Computed values

| Crystal | Space group | System | Functional | Remark | Result |
|---|---|---|---|---|---|
| In4Pd4Mg5 | #87 | - | HISS | - | calculated VBM–CBM gap 0.00 eV |
| Mg2HgZn2Se5 | I-4m2 | (100) surface, 8.3 Å film | SOGGA | - | VBM depth below vacuum 5.48 eV |
| Sc4SiSe3 | #139 | - | DFT-PBEsol | - | enthalpy of formation -1.51 eV per atom |
| Al4CdSbAsP2Se | #6 | - | r²SCAN+D3(BJ) | doubtful: it includes the strain energy of another functional's geometry | enthalpy of formation -0.57 eV per atom |
| SnPd2Ti | - | film with its surfaces parallel to the (110) planes, about 9 Å thick, with nickel in place of the outermost palladium | DFT (r2SCAN) | - | work function Φ 4.38 eV |
| paraguanajuatite (Bi2Se3) | - | Sc atom occupying a Bi lattice site, 1 out of 14 | mBEEF | doubtful: it includes the strain energy of another functional's geometry | substitutional energy -3.79 eV |
| Cs2Cd2SPo2 | C2/m | (010) surface, 11.8 Å film | r²SCAN+rVV10 | doubtful: it includes the strain energy of another functional's geometry | surface energy σ 0.38 J/m^2 |
| Y2La3 | #166 | - | DFT (LDA) | - | D(E) averaged from about 0.2 eV below to about 0.2 eV above E_F 1.598 states/eV per atom |
| (100) Ir2BaAs2 surface | #139 | slab thickness = 8.1 Å | HSEsol | - | calculated VBM–CBM gap 0.00 eV |
| In2Pd9Y | #123 | Ag atom occupying a Pd lattice site (site 4 of 4), 1 out of 18 | DFT-PBEsol | - | substitutional energy 0.19 eV |
| Cr4SnS8 | F-43m | (001) surface, 15.0 Å film | hybrid DFT (HSE06) | doubtful | E_vac − E_CBM 5.65 eV |
| NbHg2F6 | #162 | - | DFT (r2SCAN) | - | lattice constant a 4.981 Å; cell parameter along the c axis 7.000 Å |